Simulation summary

Q: What does PBEsol give for the band of the Zn-S stretch of SH bonded to Zn (one mode per cell) at the reacting site before the step S-H* + MoO2Cl2 → S-MoO2Cl* + HCl on one-third dissociated H2S monolayer on zinc-blende ZnS(110) (one molecule per surface Zn, fragments SH and H) (1.2 nm² cell)?
A: The average bond length for the stretching mode is 2.287 angstrom.

Q: What does rev-vdW-DF2 give for the band of the O-H stretch of weakly hydrogen-bonded OH bonded to Si (the higher in wavenumber of 2 such; 2 modes per cell) at the reacting site before the step O-H* + Ru(EtCp)(dmpd) → O-Ru(dmpd)* + EtCpH (dmpd = 2,4-dimethylpentadienyl) on (101) surface of α-cristobalite SiO2 with 4.9 Q³ silanols/nm² (1.6 nm² cell)?
A: The average bond length for the stretching mode is 0.976 angstrom.

Q: What does PBEsol give for the band of the antisymmetric Mo-C stretch of C bonded to three Mo, O and W (the 2nd highest in wavenumber of 3 such; one mode per cell) at the reacting site after the step W(CO)6 → W(CO)5* + CO* on pristine Mo(110) (1.1 nm² cell) (remark: the product may have lower forms)?
A: The average bond length for the stretching mode is 2.213 angstrom.

Q: What does r²SCAN+rVV10 give for the band of the C-C stretch of CH bonded to two C and Pt (mixed with the bend of CH bonded to two C and Pt; antisymmetric deformation of CH3 bonded to Pt; the highest in wavenumber of 4 such; one mode per cell) at the reacting site after the step Pt(MeCp)Me3 → C9H15Pt* + H* (Pt(MeCp)Me3 dissociates at a C-H bond of the ring's methyl) on Ru(0001) + 1/4 ML O (hcp hollows, 2×2) (1.0 nm² cell) (remark: the product may have lower forms)?
A: The average bond length for the stretching mode is 1.408 angstrom, the longitudinal Cartesian force constant between the bonded atoms is 30.8 eV/Å² and the proportion of the band due to the named motion is 41 %.

Task: estimate the rev-vdW-DF2 result for the band of the Si-N stretch of NH2 bonded to Si (mixed with the motion of the slab's own bonds; 6 modes per cell) at the reacting site after the step N-H* + MoF6 → N-MoF5* + HF on β-Si3N4(0001) with 6.0 NH2 and 6.0 NH per nm² (1.5 nm² cell) (remark: other bonds also changed, which the equation doesn't show; the product may have lower forms).
Answer: average bond length for the stretching mode 1.726 angstrom

Q: What does rev-vdW-DF2 give for the band of the Hf-Cl stretch of Cl bonded to Hf (2 modes per cell) at the reacting site after the step O-H* + HfCl4 → O-HfCl3* + HCl on OH/H-terminated AlN(10-10) (one OH on each surface Al, one H on each surface N) (0.9 nm² cell) (remark: the product may have lower forms)?
A: The average bond length for the stretching mode is 2.381 angstrom.

Q: What does rev-vdW-DF2 give for the band of the antisymmetric Ru-Al stretch of Al bonded to eight Al and Ru (mixed with the motion of the slab's own bonds; one mode per cell) at the reacting site after the step RuCp2 → Ru(C5H5)* + C5H5* on pristine Al(111) (1.1 nm² cell) (remark: the product may have lower forms)?
A: The average bond length for the stretching mode is 2.385 angstrom.

Q: What does PBEsol give for the band of the O-H stretch of weakly hydrogen-bonded OH bonded to three La (the higher in wavenumber of 2 such; 2 modes per cell) at the reacting site after the step O-H* + HfCl4 → O-HfCl3* + HCl on hexagonal La2O3(0001) hydroxylated to 10.0 OH groups per nm² (1.2 nm² cell) (remark: one of several forms of this termination; the product may have lower forms)?
A: The average bond length for the stretching mode is 0.976 angstrom.

Task: estimate the rev-vdW-DF2 result for the band of the In-O stretch of OH bonded to Ga and In (mixed with the Ga-O stretch of OH bonded to Ga and In; one mode per cell) at the reacting site after the step O-H* + AlMe3 → O-AlMe2* + CH4 on amorphous InGaZnO4 surface with 6.9 OH groups per nm² (1.2 nm² cell) (remark: one small patch, and a learned potential made the glass; the product may have lower forms).
Answer: average bond length for the stretching mode 2.114 angstrom

Q: What does rev-vdW-DF2 give for the band of the In-N stretch of N bonded to two C and In (mixed with the skeletal bend at N bonded to two C and In; one mode per cell) at the reacting site after the step SiMe3(NMe2) → SiMe3* + NMe2* on bare InP(110) surface with no adsorbates (1.5 nm² cell) (remark: the product may have lower forms)?
A: The average bond length for the stretching mode is 2.104 angstrom.

Q: What does rev-vdW-DF2 give for the band of the symmetric C-H stretch of CH3 bonded to Si (3 modes per cell) at the reacting site before the step O-SiMe3* + AlMe3 → O-AlMe2* + SiMe4 (earlier: SiMe3(NMe2) binds at O-H and loses NMe2 as HNMe2) on (0001)-oriented α-Al2O3 with a hydroxylated surface (15.3 bridging OH sites/nm²) (1.4 nm² cell)?
A: The average bond length for the stretching mode is 1.104 angstrom.

Task: estimate the r²SCAN+rVV10 result for the band of the symmetric C-H stretch of CH3 bonded to S (one mode per cell) at the reacting site after the step OH* + MeSO3H → O3SMe* + H2O on hydroxylated m-HfO2(-111) with 2.3 terminal and 2.3 bridging OH groups per nm² (1.3 nm² cell) (remark: the product may have lower forms).
Answer: average bond length for the stretching mode 1.089 angstrom and longitudinal Cartesian force constant between the bonded atoms 31.4 eV/Å²

Task: estimate the PBEsol result for the band of the Si-H stretch of SiH bonded to three Si (one mode per cell) beside the reacting site before the step H2O(g) → OH* + H* (at two bonded surface atoms (bare Si and bare Si)) on H/Si(110) (H-capped everywhere but the reacting site) (1.3 nm² cell).
Answer: average bond length for the stretching mode 1.509 angstrom

Q: What does rev-vdW-DF2 give for the band of the antisymmetric N-C stretch of CH3 bonded to N (mixed with the rock of CH3 bonded to N; one mode per cell) at the reacting site after the step SiMe3(NMe2) → SiMe3* + NMe2* on pristine Cu(110) (1.1 nm² cell) (remark: the product may have lower forms)?
A: The average bond length for the stretching mode is 1.467 angstrom.

Task: estimate the rev-vdW-DF2 result for the band of the Ge-H stretch of GeH bonded to three Ge (one mode per cell) at the reacting site after the step GeH4(g) → GeH3* + H* (at the two atoms of one dimer (bare Ge and bare Ge)) on clean, 2×1-reconstructed (001) face of germanium (2.6 nm² cell) (remark: the product may have lower forms).
Answer: average bond length for the stretching mode 1.562 angstrom